First-principles data

[SevenNet-l3i5 (machine-learned potential)] Au1 Nb1 in Cmme (remark: doubtful: it relaxed to a cell whose proportions differ from the given one's by over 8%; without LO-TO splitting): maximum zone-center phonon frequency (no LO-TO splitting) = 195 cm-1
[PET-OMat-S (machine-learned potential)] La3Pt2In3 in P-62m (remark: without LO-TO splitting): maximum zone-center phonon frequency (no LO-TO splitting) = 135 cm-1
[MACE-MPA-0 (machine-learned potential)] Ag1 Al1 Mg6 in I4/mmm (remark: without LO-TO splitting): maximum zone-center phonon frequency (no LO-TO splitting) = 238 cm-1
[DFT-PBEsol] Co2 Ge3 Rh1 Sc3 in Amm2 (remark: without LO-TO splitting): maximum zone-center phonon frequency (no LO-TO splitting) = 314 cm-1
[MACE-MPA-0 (machine-learned potential)] Ag1 Al6 in I4/mmm (remark: without LO-TO splitting): maximum zone-center phonon frequency (no LO-TO splitting) = 254 cm-1
[PET-OMat-S+D3(BJ) (machine-learned potential)] Ga5 In1 Se5 Te1 in Cm (remark: without LO-TO splitting): maximum zone-center phonon frequency (no LO-TO splitting) = 288 cm-1
[rVV10] Rh1 S3 Sb1 in P2_1/m (remark: without LO-TO splitting): maximum zone-center phonon frequency (no LO-TO splitting) = 318 cm-1
[DFT-PBEsol] Ga3 Pd1 in Cmcm (remark: without LO-TO splitting): maximum zone-center phonon frequency (no LO-TO splitting) = 232 cm-1
[DFT-PBEsol] Al2 Pd7 Sr3 in R-3m (remark: without LO-TO splitting): maximum zone-center phonon frequency (no LO-TO splitting) = 372 cm-1
[MACE-MPA-0 (machine-learned potential)] O4 Ti1 W1 in P2_1 (remark: without LO-TO splitting): maximum zone-center phonon frequency (no LO-TO splitting) = 583 cm-1
[DFT-PBEsol] HfZrAg in P4/nmm (remark: without LO-TO splitting): maximum zone-center phonon frequency (no LO-TO splitting) = 178 cm-1
[SevenNet-0 (machine-learned potential)] Cu2 Ni1 Ti1 in P2_1/m (remark: doubtful: it relaxed to a cell whose proportions differ from the given one's by over 8%; without LO-TO splitting): maximum zone-center phonon frequency (no LO-TO splitting) = 240 cm-1
[MACE-MPA-0 (machine-learned potential)] Ba1 Bi2 Mg1 in P4/nmm (remark: without LO-TO splitting): maximum zone-center phonon frequency (no LO-TO splitting) = 238 cm-1
[DFT-PBEsol] Hg3 S1 Se2 in Cc (remark: without LO-TO splitting): maximum zone-center phonon frequency (no LO-TO splitting) = 259 cm-1
[MACE-MPA-0 (machine-learned potential)] Hf3Zr2Mn in Cmmm (remark: without LO-TO splitting): maximum zone-center phonon frequency (no LO-TO splitting) = 196 cm-1
[PET-OMat-S (machine-learned potential)] N4 Nb2 Ti1 Zr1 in P3m1 (remark: without LO-TO splitting): maximum zone-center phonon frequency (no LO-TO splitting) = 656 cm-1
[PET-OMat-S (machine-learned potential)] ScCoH3 in Cmcm (remark: without LO-TO splitting): maximum zone-center phonon frequency (no LO-TO splitting) = 1669 cm-1
[PET-MAD-S 1.6 (machine-learned potential)] Cd1 Sb2 in P-3m1 (remark: without LO-TO splitting): maximum zone-center phonon frequency (no LO-TO splitting) = 144 cm-1
[PET-OMat-S (machine-learned potential)] Ag3 Au1 Pt2 in P-3m1 (remark: without LO-TO splitting): maximum zone-center phonon frequency (no LO-TO splitting) = 182 cm-1
[PET-OMAD-S+D3(BJ) (machine-learned potential)] Bi3 S2 Sb1 Te4 in Pm (remark: without LO-TO splitting): maximum zone-center phonon frequency (no LO-TO splitting) = 223 cm-1
[PET-MAD-S 1.6 (machine-learned potential)] Cd2 Cs2 Po2 S1 in C2/m (remark: without LO-TO splitting): maximum zone-center phonon frequency (no LO-TO splitting) = 318 cm-1
[MACE-MPA-0 (machine-learned potential)] Cu1 Mo4 Nb5 in P4/mmm (remark: without LO-TO splitting): maximum zone-center phonon frequency (no LO-TO splitting) = 246 cm-1
[DFT-PBEsol] Mo10 Ta1 in C2/m (remark: without LO-TO splitting): maximum zone-center phonon frequency (no LO-TO splitting) = 256 cm-1
[DFT-PBEsol] Ca1 Ga3 Ru2 in Cmcm (remark: without LO-TO splitting): maximum zone-center phonon frequency (no LO-TO splitting) = 322 cm-1
[MACE-MPA-0+D3(BJ) (machine-learned potential)] K1 P2 Rb1 Zn2 in P-3m1 (remark: without LO-TO splitting): maximum zone-center phonon frequency (no LO-TO splitting) = 298 cm-1
[DFT-PBEsol] C2 Se1 Sn1 Ti4 in P-6m2 (remark: without LO-TO splitting): maximum zone-center phonon frequency (no LO-TO splitting) = 617 cm-1
[PET-OMat-S (machine-learned potential)] Br6 Cs2 Mn1 Sr1 in P-3m1 (remark: without LO-TO splitting): maximum zone-center phonon frequency (no LO-TO splitting) = 185 cm-1
[PET-OMat-S (machine-learned potential)] Al9 Nb2 Ta1 in C2/m (remark: without LO-TO splitting): maximum zone-center phonon frequency (no LO-TO splitting) = 350 cm-1
[PET-OMat-S (machine-learned potential)] Ba1 Sr3 Zn2 in P4mm (remark: without LO-TO splitting): maximum zone-center phonon frequency (no LO-TO splitting) = 107 cm-1
[PET-OMat-S (machine-learned potential)] FeCoPdNi in P4mm (remark: without LO-TO splitting): maximum zone-center phonon frequency (no LO-TO splitting) = 247 cm-1
[DFT-PBEsol] F1 In1 O3 Se1 in P2_1/m (remark: without LO-TO splitting): maximum zone-center phonon frequency (no LO-TO splitting) = 832 cm-1
[Stillinger-Weber (force field)] Cd4 Se1 Te4 Zn1 in R3m (remark: without LO-TO splitting): maximum zone-center phonon frequency (no LO-TO splitting) = 264 cm-1